CaMnC (space group P4/nmm) / r2SCAN+rVV10 / mass per unit volume: 3.66 g cm⁻³ / signed distance to the hull of all other phases (positive above): 47 meV per atom / cohesive energy: 4.58 eV atom⁻¹ / N(E$_F$): 0.25 per eV per atom
MnNiSi$_2$ (space group P2$_1$/m) / r2SCAN meta-GGA / mass per unit volume: 5.66 g cm⁻³ / signed distance to the hull of all other phases (positive above): 102 meV per atom / cohesive energy: 4.62 eV atom⁻¹ / N(E$_F$): 0.32 per eV per atom
hexagonal lithium zinc antimonide / r2SCAN meta-GGA / mass per unit volume: 5.31 g cm⁻³ / signed distance to the hull of all other phases (positive above): -45 meV per atom / cohesive energy: 2.32 eV atom⁻¹; vs expt.: density 5.222 g/cm³ (GaGeLi type)
Cu$_3$Ru$_4$O$_{12}$ (space group Im$\bar{3}$) / r2SCAN meta-GGA / mass per unit volume: 6.61 g cm⁻³ / signed distance to the hull of all other phases (positive above): -6 meV per atom / cohesive energy: 4.75 eV atom⁻¹ / N(E$_F$): 0.25 per eV per atom
α-bismuth(III) telluride, treated as non-magnetic / r2SCAN+rVV10 / mass per unit volume: 7.59 g cm⁻³ / cohesive energy: 2.79 eV atom⁻¹; vs expt.: Bi2Te3 (R-3m): cohesive energy 2.34 eV per atom (heats of formation); Bi2Te3 (tellurobismuthite, R-3m): density 7.74 g/cm³
LiCaAs (space group Pnma) / r2SCAN+rVV10 / mass per unit volume: 3.34 g cm⁻³ / signed distance to the hull of all other phases (positive above): -85 meV per atom / cohesive energy: 3.54 eV atom⁻¹
CaHgZn$_2$Te$_4$ (space group I$\bar{4}$2m) / r2SCAN+rVV10 / mass per unit volume: 5.51 g cm⁻³ / signed distance to the hull of all other phases (positive above): 141 meV per atom / cohesive energy: 2.69 eV atom⁻¹
potassium tetrachloroplumbate(II) (space group Pbam) / r2SCAN meta-GGA / mass per unit volume: 3.22 g cm⁻³ / signed distance to the hull of all other phases (positive above): 0 meV per atom / cohesive energy: 3.28 eV atom⁻¹
Mn$_3$V$_2$Si$_3$O$_{12}$ garnet / r2SCAN+U / mass per unit volume: 4.34 g cm⁻³ / signed distance to the hull of all other phases (positive above): 14 meV per atom
Sr$_4$Zn$_3$Ga (space group Pmm2) / r2SCAN meta-GGA / mass per unit volume: 4.10 g cm⁻³ / signed distance to the hull of all other phases (positive above): 14 meV per atom / cohesive energy: 2.07 eV atom⁻¹ / N(E$_F$): 0.70 per eV per atom
CaTiGeO$_5$ (space group C2/c) / r2SCAN meta-GGA / mass per unit volume: 4.13 g cm⁻³ / signed distance to the hull of all other phases (positive above): -16 meV per atom / cohesive energy: 5.97 eV atom⁻¹
AgTe5 (space group Cmcm) / r2SCAN meta-GGA / mass per unit volume: 6.89 g cm⁻³ / signed distance to the hull of all other phases (positive above): 37 meV per atom / cohesive energy: 2.35 eV atom⁻¹ / N(E$_F$): 0.52 per eV per atom
MoFeP (space group Pnma) / r2SCAN meta-GGA / mass per unit volume: 8.48 g cm⁻³ / signed distance to the hull of all other phases (positive above): 16 meV per atom / cohesive energy: 5.02 eV atom⁻¹ / N(E$_F$): 0.37 per eV per atom
magnesium tetraboride (space group Pnma) / r2SCAN+rVV10 / mass per unit volume: 2.53 g cm⁻³ / signed distance to the hull of all other phases (positive above): -3 meV per atom / cohesive energy: 5.58 eV atom⁻¹; vs expt.: density 2.495 g/cm³ (pycnometry)
CoThI (space group P$\bar{3}$m1) / r2SCAN+rVV10 / mass per unit volume: 8.44 g cm⁻³ / signed distance to the hull of all other phases (positive above): 12 meV per atom / cohesive energy: 4.95 eV atom⁻¹ / N(E$_F$): 0.23 per eV per atom
SrNi$_4$Sn$_2$ (space group I4/mcm) / r2SCAN meta-GGA / mass per unit volume: 7.84 g cm⁻³ / signed distance to the hull of all other phases (positive above): 17 meV per atom / cohesive energy: 4.13 eV atom⁻¹ / N(E$_F$): 0.66 per eV per atom